InN(0001) with H background coverage around the reaction site, reaction GaCH3(g) + NH2* → NH(GaH(CH3))* (insertion in a surface bond) at a surface In atom, θ_H = 0.75 ML, neighbouring In site occupied by H, cell area 1.30 nm² / RPBE//r2SCAN+rVV10 (remark: not checked against measurements; its electronic state is in doubt; the path was followed in a higher electronic state; the surface has already gained unpaired spins; the surface rearranged as it relaxed) / activation barrier from the adsorbed state 1.51 eV
SiO2(101) surface in the α-cristobalite phase with a silanol number of 4.9 OH/nm² (single silanols), etch step (*NH)2(*O)SiF + HF(g) + NH3(g) → (*NH)2SiF2 + *OH + NH3(g) (HF breaking the Si-O back bond, with NH3 as the proton's relay; NH in place of two of the site's O neighbours), simulation box with 1.63 nm² in-plane area / RPBE//r2SCAN+rVV10 (remark: r2SCAN+rVV10 missed its lab check on barriers; a higher saddle may lie on the way; a proton is already shared or passed in the adsorbed state; the saddle covers only a later part of the step) / energy barrier from the adsorbed reactants to the transition state 1.35 eV
Ge(100)-(2×1), with one F on each dimer atom, etch step (*Ge)2(*GeF)GeF + Br2(g) → (*Ge)2GeBrF + *GeBrF (Br2 breaking the Ge-Ge dimer bond), 1.28 nm² cell / rev-vdW-DF2//r2SCAN+rVV10 (remark: r2SCAN+rVV10 missed its lab check on barriers; a lower path may exist; a state is metallic, and so sensitive to the k-mesh; its electronic state is in doubt) / energy barrier from the adsorbed reactants to the transition state 0.39 eV / transition-state energy relative to the separated reactants 0.10 eV / backward barrier 2.74 eV / largest energy rise from any state to a later one on the reaction profile (overall barrier) 0.39 eV
Pd(111) with a terrace Br coverage of 1.0 nm⁻², etch step *Pd + *Br → PdBr(g) (the Pd is an adatom, and takes Br from the terrace), periodic surface cell, 1.05 nm² in area / RPBE//r2SCAN+rVV10 (remark: not checked against measurements; a higher saddle may lie on the way; its electronic state is in doubt) / E_act 0.15 eV / reverse activation energy from the adsorbed products 0.12 eV
AlOF (amorphous), ligand transfer F* + HCOOH → HCOO* + HF, which hands HCOO to a top Al atom (originally bonded to 4 F and 2 O), periodic surface cell, 1.39 nm² in area / r2SCAN+rVV10 (remark: this method missed its lab check on barriers; a higher saddle may lie on the way; one site of one small amorphous model; other bonds change too; the barrier may be largely the molecule's release from another site; the starting site has a lower form) / intrinsic activation energy (relative to the adsorbed reactant) 2.25 eV
amorphous Ta2O5 with a surface OH concentration of 4.7 per nm², reaction O-H* + O-Ta(NtBu)(NEt2)2* → (O)2Ta(NtBu)(NEt2)* + HNEt2 (later ligand exchange; following O-H* + Ta(NtBu)(NEt2)3 → O-Ta(NtBu)(NEt2)2* + HNEt2; the grafted Ta is bonded to one O of the surface), slab model with a 1.27 nm² lateral cell / HSE06-D3(BJ)//r2SCAN+rVV10 (remark: r2SCAN+rVV10 missed its lab check on barriers; may be largely strain; one patch of a glass that a learned potential made; other bonds change too; the starting surface has a lower form) / E_act 0.58 eV / reverse activation energy from the adsorbed products 0.79 eV / E_a,overall incl. desorption (largest energy increase from any state to a later one) 0.58 eV
GaN(0001), with OH on three in four of the top Ga atoms and H2O on the rest, etch step *Ga + *OH + HF(g) + HF(g) → *Ga-F + HF(g) + H2O(g) (HF turning OH into H2O, with a second HF as the proton's relay), 1.05 nm² cell / ωB97M-V//r2SCAN+rVV10 (remark: not checked against measurements; a higher saddle may lie on the way; the polar slab has an unscreened field; the saddle covers only a later part of the step; the saddle may be that of another motion; the surface is metastable, as it has a lower form) / E_a (relative to an intermediate) 0.38 eV / transition-state energy relative to the separated reactants -0.93 eV / E_a,overall (largest rise from any state to a later one, incl. desorption) 1.12 eV
NH-terminated TiN(111) with NH at every N site of the next layer, reaction N-TiF3* + NH3 → N-TiF2(NH2)* + HF (co-reactant's ligand exchange; following N-H* + TiF4 → N-TiF3* + HF; the grafted Ti is bonded to one N of the surface), slab model with a 0.93 nm² lateral cell / r2SCAN+rVV10 (remark: this method missed its lab check on barriers) / activation barrier from the adsorbed state 1.32 eV / transition-state energy relative to the separated reactants 0.76 eV / reverse activation energy from the adsorbed products 0.14 eV / E_a,overall incl. desorption (largest energy increase from any state to a later one) 1.87 eV
clean GaSb(110), etch step (*F)(*SbH)GaF2 → the surface without it + GaF3(g) (GaF3 leaving; once the site has reacted with 3 HF), periodic surface cell, 1.58 nm² in area / HSE06-D3(BJ)//r2SCAN+rVV10 (remark: not checked against measurements; no saddle was found) / E_act 1.68 eV
clean m-ZrO2 (001) surface, etch step Cl2(g) → Cl (on 1 O and 2 Zr) + Cl (on 1 Zr) (Cl2 breaking its Cl-Cl bond), simulation box with 1.07 nm² in-plane area / r2SCAN+rVV10 (remark: not checked against measurements; no saddle was found; the barrier from the intact adsorbed state is unknown; the molecule's bond ends only stretched, and its full parting wasn't followed; the surface is metastable, as it has a lower form) / activation barrier with respect to the path's initial configuration 0.00 eV
InF3(01-12), ligand transfer F* + Si(CH3)3(NMe2) → NMe2* + SiF(CH3)3, which hands NMe2 to a top In atom (originally bonded to 6 F), periodic surface cell, 1.17 nm² in area / rev-vdW-DF2//r2SCAN+rVV10 (remark: r2SCAN+rVV10 missed its lab check on barriers; a lower path may exist) / intrinsic activation energy (relative to the adsorbed reactant) 0.81 eV / transition-state energy relative to the separated reactants -0.09 eV / reverse activation energy from the adsorbed products 0.61 eV
(111)B-oriented GaAs with a clean 2×2 surface, reaction Zn(C2H5)2(g) → ZnC2H5* + C2H5* (dissociative adsorption) at two atoms of one trimer (bare As and bare As), slab model with a 1.66 nm² lateral cell / RPBE//r2SCAN+rVV10 (remark: r2SCAN+rVV10 missed its lab check on barriers) / activation barrier from the adsorbed state 1.03 eV / transition-state energy relative to the separated reactants 1.54 eV / reverse activation barrier E_a(rev) 1.50 eV / maximum uphill energy along the reaction pathway, from any state to any later one 1.54 eV